Within r2SCAN, SnZr3CN (No. 164) is found to have a real part of the relative permittivity at 633 nm of -1.8 and an absorptive part ε2 of the complex permittivity for 633 nm light of 23.